Calculated properties

Formula & Symmetry & Method & Highest hole effective mass in any crystal direction [mₑ] & Splitting between the top two valence bands at the VBM [eV] & Minimum energy separation to the next conduction band for states near the CBM [eV] & Smallest energy separation to the next band among states near the valence band maximum [eV] \\
\hline
Mn4Se3S & P-43m & r²SCAN+rVV10 & 4.95 & 0.22 & 0.16 & 0.00 \\